DFT results

Compound  Method  Remark  Relative energy of substitutional Te, referenced to the most stable Te state there [eV]  Excess energy of the Te_Ag–V_Ag defect complex over the most favorable Te state there [eV]
Te diffusion in fcc Ag (bulk)  PBEsol  the same calculation in r2SCAN missed its lab check  0.00  0.69